(-111) surface of monoclinic HfO2, originally clean, then F-substituted (O replaced by 2 F, 10.7 per nm²), recoil ejection of HfF2 from the surface, kick along the outward normal to the group HfF2 as a whole, which has 4 Hf-F bonds to the surface and whose Hf lies 1.63 Å below the highest atom, 1.31 nm² cell at 0 K, one trajectory after a recoil of 10.88 eV, the departing fragment being the kicked atoms with any ligands that hung on them, less any that have broken away | r²SCAN molecular dynamics (remark: may be off, as the trajectory didn't conserve energy well) | force pulling the departing fragment back at t = 16.85 fs 3.51 eV/Å | force pulling the departing fragment back at t = 34.72 fs 4.38 eV/Å | force pulling the departing fragment back at t = 55.72 fs 4.69 eV/Å | force pulling the departing fragment back at t = 82.72 fs 1.32 eV/Å | force pulling the departing fragment back at t = 109.72 fs 2.93 eV/Å | force pulling the departing fragment back at t = 147.46 fs -2.04 eV/Å
reconstructed a-Al2O3 surface with OH, recoil ejection of Al(OH) from the surface, kick along the outward normal to the group Al(OH) as a whole, which has 3 Al-O bonds to the surface and whose Al lies 1.63 Å below the highest atom, 1.11 nm² cell at 0 K, one trajectory after a recoil of 17.14 eV, the departing fragment being the kicked atoms with any ligands that hung on them, less any that have broken away | r²SCAN molecular dynamics (remark: a learned potential made the glass) | force pulling the departing fragment back at t = 6.26 fs 5.46 eV/Å | force pulling the departing fragment back at t = 12.77 fs 6.48 eV/Å | force pulling the departing fragment back at t = 19.71 fs 6.77 eV/Å | force pulling the departing fragment back at t = 28.73 fs 6.56 eV/Å | force pulling the departing fragment back at t = 40.56 fs 5.96 eV/Å | force pulling the departing fragment back at t = 58.51 fs 1.68 eV/Å
clean Si(100)-p(2×2) buckled-dimer surface after addition of 16.9 F atoms per nm², recoil ejection of F from the surface, kick along the outward normal to the F atom, which has 1 F-Si bond to the surface and is outermost, 1.18 nm² cell at 0 K, one trajectory after a recoil of 4.419 eV, the departing fragment being the kicked atoms with any ligands that hung on them, less any that have broken away | r²SCAN molecular dynamics (remark: may be off, as the trajectory didn't conserve energy well) | force pulling the departing fragment back at t = 8.28 fs 3.24 eV/Å | force pulling the departing fragment back at t = 18.48 fs 4.21 eV/Å | force pulling the departing fragment back at t = 44.38 fs -5.30 eV/Å | force pulling the departing fragment back at t = 58.98 fs 4.31 eV/Å | force pulling the departing fragment back at t = 129.97 fs 0.88 eV/Å | force pulling the departing fragment back at t = 168.86 fs 2.87 eV/Å
α-cristobalite SiO2(101) with 4.9 F per nm², then modified (O replaced by 2 F: 3.7 per nm²), recoil ejection of SiF3 from the surface, kick along the outward normal to the group SiF3 as a whole, which has 1 Si-O bond to the surface and whose Si lies 1.02 Å below the highest atom, 1.63 nm² cell at 0 K, one trajectory after a recoil of 10.96 eV, the departing fragment being the kicked atoms with any ligands that hung on them, less any that have broken away | r²SCAN molecular dynamics | force pulling the departing fragment back at t = 12.14 fs 5.66 eV/Å | force pulling the departing fragment back at t = 23.99 fs 5.95 eV/Å | force pulling the departing fragment back at t = 40.5 fs 6.21 eV/Å | force pulling the departing fragment back at t = 67.09 fs 0.30 eV/Å | force pulling the departing fragment back at t = 105.9 fs -0.17 eV/Å | force pulling the departing fragment back at t = 144.9 fs 1.97 eV/Å